Simulation summary

| Formula | Space group | System | Theory | Remark | Binding energy of the complex (positive if association is favoured) [eV] |
|---|---|---|---|---|---|
| Cu | Fm-3m | pair of substitutional ruthenium (replacing copper) and interstitial hydrogen atoms, 108-site supercell, 3.20 Å apart, sharing 3 host neighbours, H beside 6 Cu | r2SCAN | not checked against measurements | -0.075 |